Simulation summary

InGeTe₃ (R3̄) by r2SCAN+D3(BJ) => formation enthalpy -0.27 eV per atom
La₅RuTe₄ (I4/m) by r²SCAN => formation enthalpy -1.54 eV per atom
ZrRhAs (Pnma) by MACE-MPA-0 (machine-learned potential) => formation enthalpy -1.05 eV per atom
CaLa₂Ag₂Al₇ (R3m) by optB88-vdW (remark: doubtful: it includes the strain energy of another functional's geometry) => formation enthalpy -0.45 eV per atom
PdAuAg (C2) by PBEsol => formation enthalpy -0.10 eV per atom
LaBiO4 (C2/c) by HSE06 => formation enthalpy -1.97 eV per atom
Ti₂OsRu₃Si₂ (Pn3̄m) by WC (remark: doubtful: it includes the strain energy of another functional's geometry) => formation enthalpy -0.86 eV per atom
Pd₁₃Sn₂ (P1̄) by PET-OMat-S (machine-learned potential) => formation enthalpy -0.30 eV per atom
TaMoSi (Ima2) by r²SCAN => formation enthalpy -0.47 eV per atom
Co2Pt2Ni5 (C2/m) by rMS-RPBEl (remark: doubtful: it includes the strain energy of another functional's geometry) => formation enthalpy -0.08 eV per atom
Zn4SSe2Te (R3m) by r2SCAN+D3(BJ) => formation enthalpy -0.76 eV per atom
CrNi2 (I4/mmm) by PBEsol => formation enthalpy -0.02 eV per atom